Simulation summary

an O vacancy with added N near the interface of amorphous Al2O3 on ZnO(11-20), 0.5 Å into the amorphous Al2O3 from interface 1
functional: HSE06
remark: one site in one model; a lower structure may be missing; the defect moves or rebonds away from this site; includes a wider rearrangement of the stack; not checked against measurements
energy released on binding a free N atom when E_F lies at the top of the ZnO valence band: 3.13 eV

an O vacancy with added N near the interface of amorphous La2O3 on amorphous SiO2, 1.8 Å into the amorphous La2O3 from interface 1
functional: HSE06
remark: one site in one model; the defect moves or rebonds away from this site; a lower structure may be missing; includes a wider rearrangement of the stack; not checked against measurements
binding energy of N relative to a free N atom (positive if bound), charge state +2 before and after binding: 2.48 eV
detachment energy of nitrogen as a free atom when the Fermi level lies at midgap of amorphous La₂O₃: 2.56 eV

missing O atom with N added, near the boundary of amorphous HfO₂ on amorphous InGa₃Zn₂O₈, d_int = 0.2 Å (in a-HfO₂, from interface #1)
functional: HISS
remark: one site in one model; includes a wider rearrangement of the stack; a lower structure may be missing; not checked against measurements
nitrogen binding energy (positive when bound, relative to the free atom) for E_F at the top of the valence band of amorphous InGa₃Zn₂O₈: 11.32 eV
detachment energy of nitrogen as a free atom when the Fermi level lies at midgap of amorphous InGa₃Zn₂O₈: 5.61 eV

missing O atom with N added, near the boundary of amorphous SiO₂ on amorphous InGaZnO₄ (model 2), d_int = 1.2 Å (in a-InGaZnO₄, from interface #1)
functional: r2SCAN
remark: one site in one model; the defect moves or rebonds away from this site; a nearby site is lower; a lower state of another sort isn't counted; a lower structure may be missing; its depth differs with its charge; not checked against measurements
binding energy of N relative to a free N atom (positive if bound), charge state +2 before and after binding: 2.42 eV

missing O atom with N added, near the boundary of amorphous ZrO₂ on amorphous Al₂O₃, d_int = 0.1 Å (in a-Al₂O₃, from interface #1)
functional: HSE06
remark: one site in one model; includes a wider rearrangement of the stack; not checked against measurements
binding energy of N relative to a free N atom (positive if bound), charge state -1 before and after binding: 8.73 eV
E_bind of N (isolated-atom reference, positive = stable against loss of the atom), E_F at the amorphous ZrO₂ CBM: 8.73 eV